Calculated properties

DD-r2SCAN gives the Ti-F pair (Ti_Hf–F_O) in HfO2 (space group #29) (minimum-energy configuration at every charge state) (remark: not checked against measurements) a relaxation volume (charge -1, Fermi level at the valence band top) of 3.0 Å³ and a relaxation volume (charge -1, Fermi level at the conduction band bottom) of 1.2 Å³.
DD-r2SCAN gives the Na-B pair (Na_i–B_Si) in c-Si (minimum-energy configuration at every charge state) a relaxation volume (charge 0) of -2.0 Å³, a slope of the formation energy with tensile biaxial strain in the (001) plane (charge 0) of 16 meV/%, a slope of the formation energy with tensile strain under uniaxial stress along [110] (charge 0, minimum over orientations) of -1 meV/% and a slope of the formation energy with tensile strain under uniaxial stress along [110] (charge 0, maximum over orientations) of 15 meV/%.
DD-r2SCAN gives the vacancy-Ge pair (V_Al–Ge_Al) in wurtzite AlN (space group #186) (minimum-energy configuration at every charge state) (remark: not checked against measurements) a relaxation volume (charge -2, Fermi level at the valence band top) of 5.6 Å³, a relaxation volume (charge -2, Fermi level at the conduction band bottom) of -8.5 Å³, a slope of the formation energy with tensile biaxial strain in the (001) plane (charge -2, Fermi level at the valence band top) of -386 meV/%, a slope of the formation energy with tensile strain under uniaxial stress along [100] (charge -2, Fermi level at the valence band top, minimum over orientations) of -139 meV/% and a slope of the formation energy with tensile strain under uniaxial stress along [100] (charge -2, Fermi level at the valence band top, maximum over orientations) of -137 meV/%.
DFT-r2SCAN gives the N-B pair (N_C–B_C) in 4H-SiC (space group #186) (minimum-energy configuration at every charge state) (remark: not checked against measurements) a relaxation volume (charge 0) of 2.3 Å³, a slope of the formation energy with tensile biaxial strain in the (001) plane (charge 0) of -65 meV/%, a slope of the formation energy with tensile strain under uniaxial stress along [100] (charge 0, minimum over orientations) of -28 meV/% and a slope of the formation energy with tensile strain under uniaxial stress along [100] (charge 0, maximum over orientations) of -23 meV/%.
DFT-HSE06 predicts that Pb on Ga's site in wurtzite GaN (space group P63mc) (in its lowest form at each charge) (remark: not checked against measurements) has a relaxation volume (charge 0) of 13.2 Å³, a slope of the formation energy with tensile biaxial strain in the (001) plane (charge 0) of -238 meV/% and a slope of the formation energy with tensile strain under uniaxial stress along [100] (charge 0) of -81 meV/%.
DD-r2SCAN predicts that the vacancy-Cl pair (V_O–Cl_O) in alpha-Al2O3 (space group #167) (ground-state configuration along the migration path) (remark: a rival form or path lies close; not checked against measurements) has a relaxation volume (charge +1, Fermi level at the valence band top) of 9.6 Å³ and a relaxation volume (charge +1, Fermi level at the conduction band bottom) of 17.6 Å³.
DFT-PBEsol predicts that a Sb interstitial in beta-Si3N4 (ground-state configuration along the migration path) (remark: not checked against measurements) has a relaxation volume (charge +1, Fermi level at the valence band top) of 7.2 Å³ and a relaxation volume (charge +1, Fermi level at the conduction band bottom) of 9.4 Å³.
DFT-HSE06 gives the P-B pair (P_Si–B_Si) in low quartz (SiO2) (minimum-energy configuration at every charge state) (remark: not checked against measurements) a relaxation volume (charge +1, Fermi level at the valence band top) of -29.8 Å³ and a relaxation volume (charge +1, Fermi level at the conduction band bottom) of -12.9 Å³.